formula, method, remark, log10 of the forward rate constant in s⁻¹ (200 °C), log10 of the forward rate constant in s⁻¹ (300 °C), log10 of the forward rate constant in s⁻¹ (400 °C), "log10 of the backward rate constant in s⁻¹ (300 °C, per site at unit coverages)"
CH3C(CH)CHC(CH)CH3* → CH3C(C)CHC(CH)CH3* + H* on Ru(10-15), harmonic transition-state theory on r²SCAN+rVV10//rev-vdW-DF2, the same calculation in rev-vdW-DF2 missed its lab check on barriers, 11.8, 12.1, 12.3, 2.0